First-principles data

According to r2SCAN+rVV10, TlP [P3̄m1, trigonal] has a G of 9 GPa and a tensile modulus of 25 GPa.